Computed values

r2SCAN run on monoclinic TaTi4C4(31-2) slab (space group C2/m) finished: E_surf = 2.0 J m-2
r²SCAN+rVV10 run on Be2GeSiN4 (space group Pc), (110) surface (remark: may be polar) finished: E_surf = 2.5 J m-2
r2SCAN run on cubic Sc4Te3(100) slab (space group I-43d) finished: E_surf = 0.8 J m-2
r2SCAN run on monoclinic WBaN3(100) slab (space group P21/c) finished: E_surf = 1.1 J m-2
r²SCAN+U run on monoclinic sodium chromium pyrophosphate (NaCrP2O7) (space group C2), (11-1)-oriented surface (remark: may be polar) finished: E_surf = 1.0 J m-2
r2SCAN run on hexagonal Pb3CuHf5(10-10) slab (space group P63/mcm) finished: E_surf = 1.2 J m-2
r2SCAN run on trigonal Hf2CaP3(10-12) slab (space group P-3m1) finished: E_surf = 0.8 J m-2
r²SCAN+U run on rhombohedral NiZn2SeO6(0001) slab (space group R3) (remark: may be polar) finished: E_surf = 0.9 J m-2